Computed values

Crystal, Space group, Functional, Result
Cr3Si-type Mo₃Sn, -, r2SCAN+rVV10, theoretical density 10.30 g/cc; decomposition energy (negative if stable) 28 meV/atom; cohesive energy of the solid 5.34 eV per atom; DOS at EF 0.55 per eV per atom
CrNb₃₆Si₂₃, Pmm2, GGA-PBEsol, theoretical density 7.17 g/cc; decomposition energy (negative if stable) 52 meV/atom; DOS at EF 0.61 per eV per atom